- gaseous SF4Cl, name: chlorotetrafluorosulfur: B2GP-PLYP-D3(BJ)//ωB97X-D3(BJ) IP_ad 9.36 eV, EA (adiabatic) 4.35 eV